DFT results

## K1 Li2 Sb1 (space group #59)
PBE0-1/3 results
theoretical band gap: 2.50 eV

## S1 Se1 Sn1 Sr1 (space group #8)
r²SCAN results
electron effective mass: 0.20 m_e